substrate-free HfO2 film 10 cation layers thick, cut parallel to the (-101) plane of the monoclinic P21/c crystal, bare / one-shot HSE06 on r²SCAN+rVV10 orbitals and geometries (remark: not checked against measurements; the k-mesh can miss a band edge) / energy from the valence band maximum to the vacuum level (average of both surfaces): 7.64 eV / electron affinity χ (two-surface average): 1.91 eV / calculated energy band gap (counting any surface states): 5.74 eV
slab model of the cubic ZrO2 (111) surface (Fm-3m, free-standing, 5 cation layers), in-plane lattice relaxed, with areas as cut, bare, held to its symmetry / one-shot HSE06 on r²SCAN+rVV10 orbitals and geometries (remark: this method missed its lab check; keeps its phase only while its symmetry is held; the k-mesh can miss a band edge) / E_vac − E_VBM(bulk) averaged over both surfaces: 7.95 eV